Calculated properties

Within r²SCAN+rVV10, the (112) surface of AgMgGaTe3 (Cm) is found to have a surface energy γ of 0.42 J m⁻².

Within r2SCAN meta-GGA, PbCe2ThGe4O16 (C222) is found to have a mass per unit volume of 6.47 g/cm3, a signed distance to the hull of all other phases (positive above) of 56 meV/atom and an atomisation energy per atom of 5.67 eV atom⁻¹.

Within r2SCAN meta-GGA, intermetallic Ti4W8Au3 (I4mm) (remark: the magnetic order is undecided) is found to have a maximum magnetic moment on an individual atom of 0.67 Bohr magnetons, a magnetization of 0.00 T, an unsigned degree of spin polarisation at EF of 0.00 % and a lowest energy among non-FM spin configurations, referenced to FM of -1 meV per magnetic atom.

The (111) face of platinum germanide (Pt17Ge9) (Amm2) was studied in r2SCAN meta-GGA, where its surface energy γ equals 1.26 J m⁻².